{"formula": "rhombohedral Ga2In2N7Sc3", "sg": "R3m, rhombohedral", "case": "N-site As (As(N)) (site 6 of 7), with 3.57% arsenic", "xc": "HISS", "calculated widest gap near the Fermi level [eV]": 2.402, "calculated gap between filled and empty levels [eV]": 2.402}
{"formula": "tetragonal Al3FeRh2(1 1 0)", "sg": "P4/mmm, tetragonal", "case": "6.2 Å thick", "xc": "PET-OMat-S (machine-learned potential)", "surface energy [J/m²]": 1.9}